Simulation summary

SevenNet-l3i5 (machine-learned potential) predicts that FePdP [P4/nmm] has a Hill shear modulus of 57.01 GPa, a Young's modulus (Voigt–Reuss–Hill average) of 157.6 GPa, an elastic stiffness c11 of 282.0 GPa, an elastic stiffness c12 of 163.5 GPa, an elastic stiffness c13 of 190.0 GPa and an elastic stiffness c33 of 397.5 GPa.
MACE-MPA-0 (machine-learned potential) gives Be2HgZn3Te6 [P3m1] a Hill shear modulus of 21.36 GPa, a Young's modulus (Voigt–Reuss–Hill average) of 56.19 GPa, an elastic stiffness c11 of 79.12 GPa, an elastic stiffness c12 of 37.72 GPa, an elastic stiffness c13 of 30.50 GPa and an elastic stiffness c33 of 100.9 GPa.
MACE-MPA-0 (machine-learned potential) predicts that Sn2Si7C [R3m] has a Hill shear modulus of 31.84 GPa, a Young's modulus (Voigt–Reuss–Hill average) of 83.02 GPa, an elastic stiffness c11 of 122.2 GPa, an elastic stiffness c12 of 48.72 GPa, an elastic stiffness c13 of 40.75 GPa and an elastic stiffness c33 of 129.9 GPa.
PET-OMAD-S (machine-learned potential) gives SrVNO2 [Ima2] a Hill shear modulus of 62.65 GPa, a Young's modulus (Voigt–Reuss–Hill average) of 159.5 GPa, a Poisson's ratio (Voigt–Reuss–Hill average) of 0.273, a polycrystalline longitudinal sound velocity of 6.178 km/s, a polycrystalline shear wave velocity of 3.453 km/s and a Debye temperature from elastic constants of 504.6 K.